DFT results

Formula & Case & Functional & Remark & κ$_{L}$ along a at 300 K [W m⁻¹ K⁻¹] & Lattice thermal conductivity along the b axis at 300 K [W m⁻¹ K⁻¹] & Phonon thermal conductivity normal to the (001) plane at 300 K [W m⁻¹ K⁻¹] \\
\hline
monoclinic gallia & Zr replacing Ga, defect density 1e20 cm⁻³, oct. Ga site, defect charge +1, no ph-e scattering, b < c < a setting & r2SCAN + T-matrix and Boltzmann transport & this method missed its lab check on dopants that give free carriers; the defect's scattering is probably a little low & 12.5 & 20.0 & 15.8 \\